First-principles data

According to RPBE + transition-state theory with a kT/h prefactor, a Si dangling bond (backed by three Si, a centre of the Pb family) near the interface of SiO$_{2}$/Si(001) interface (model 2) (1.2 Å into the Si from interface 2, total charge 0, reaction: Si• + H2 → Si-H + H) (remark: one path at one site in one model; the released atom ends up bonded, not free; the same calculation in HSE06 missed its lab check) has a log₁₀ of the forward reaction rate (s⁻¹) including zero-point energy at 125 °C of 9.7, a log₁₀ of the forward reaction rate (s⁻¹) including zero-point energy at 400 °C of 11.2, a log10 k_−1 (k_−1 in s⁻¹, reverse step, ZPE-corrected) at 125 °C of 8.6 and a log10 k_−1 (k_−1 in s⁻¹, reverse step, ZPE-corrected) at 400 °C of 10.6.